PET-OMat-S (machine-learned potential) run on Ca2MnS3 (C2/m) finished: bulk modulus = 65 GPa
PBEsol run on tetragonal Mg2ScTa2 (I4/mmm, tetragonal) finished: bulk modulus = 83 GPa